DFT results

Calculations on a neutral O vacancy (site 4 of 5) in YAgW2O8 (C2/m) (24-atom cell, from the pure elements) with r²SCAN yield an energy of formation of 5.62 eV.

With GGA-PBEsol, we obtain for a neutral Rh-site vacancy in LaScRhSi$_{2}$ (I$\bar{4}$m2) (pure-element reservoirs, 25-atom supercell) an energy of formation of 2.73 eV.

With GGA-PBEsol, we obtain for a neutral interstitial H atom in beryllium oxide (BeO) (P6$_{3}$/m) (beryllium-rich, 36 atoms/cell) an energy of formation of 2.40 eV.

With HSE06, we obtain for a neutral Al-on-Cu antisite in Pt3AgCu2Al2 (Pmmm) (32-atom cell, from the pure elements) (remark: doubtful: it includes the strain energy of another functional's geometry) an energy of formation of -1.05 eV.

With PBEsol+D3(BJ), we obtain for a neutral In-on-As antisite (site 3 of 5) in In7AlAs5Sb3 (Pm) (32-atom cell, from the pure elements) (remark: doubtful: it includes the strain energy of another functional's geometry) an energy of formation of 1.78 eV.

With GGA-PBEsol, we obtain for a neutral interstitial H atom in Pb$_{8}$S$_{5}$Se$_{3}$ (Pmm2) (pure-element reservoirs, 32-atom supercell) an energy of formation of 1.02 eV.

Calculations on a neutral Ag-on-Sr antisite in BaSrAgSb (F-43m) (32-atom cell, from the pure elements) with SevenNet-0 (machine-learned potential) yield an energy of formation of 1.88 eV.

With LDA, we obtain for a neutral Ga-on-In antisite (next to 1 In and 3 Se) in In$_{2}$GaSe$_{3}$ (C2/m) (pure-element reservoirs, 36-atom supercell) (remark: doubtful: it includes the strain energy of another functional's geometry) an energy of formation of 0.00 eV.

With MS-B86bl, we obtain for a neutral C-site vacancy (site 4 of 4) in Ti$_{5}$V$_{3}$C$_{4}$ (Cm) (pure-element reservoirs, 36-atom supercell) (remark: doubtful: it includes the strain energy of another functional's geometry) an energy of formation of 2.51 eV.

Calculations on a neutral Au-site vacancy in LaHfAu$_{2}$Ga$_{2}$ (Amm2) (pure-element reservoirs, 24-atom supercell) with AM05 (remark: doubtful: it includes the strain energy of another functional's geometry) yield an energy of formation of 2.37 eV.

With HSE06, we obtain for a neutral Se-on-S antisite (site 2 of 2) in W$_{2}$SSe$_{3}$ (P3m1) (pure-element reservoirs, 48-atom supercell) (remark: doubtful: it includes the strain energy of another functional's geometry) an energy of formation of 0.34 eV.

With PET-OMAD-S (machine-learned potential), we obtain for a neutral Sn-on-In antisite in Ni3InSnS2 (R-3m) (28-atom cell, from the pure elements) an energy of formation of 0.13 eV.

Calculations on a neutral Cu-on-Si antisite in CaCu6Si2 (P4/mmm) (36-atom cell, from the pure elements) with GGA-PBEsol (remark: doubtful) yield an energy of formation of 1.17 eV.

With BLYP, we obtain for a neutral U-site vacancy in AuCu3-type UPb$_{3}$ (uranium-rich, 32 atoms/cell) (remark: not the ground state; doubtful: it includes the strain energy of another functional's geometry) an energy of formation of -0.95 eV.

Calculations on neutral interstitial Ag in Ca$_{2}$Pd$_{3}$AgAs$_{4}$ (P$\bar{4}$m2) (pure-element reservoirs, 40-atom supercell) with LDA (remark: doubtful: it includes the strain energy of another functional's geometry) yield an energy of formation of 1.11 eV.

Calculations on a neutral C-site vacancy in Sn$_{2}$Si$_{5}$C (Pm) (pure-element reservoirs, 32-atom supercell) with GGA-PBEsol yield an energy of formation of -4.29 eV.